Computed values

MS2 run on MgAuIn in F-43m finished: V/N = 22.1 Å3/atom
r²SCAN+rVV10 run on Ca₃Al₂Te₆ in No. 146 finished: V/N = 37.3 Å3/atom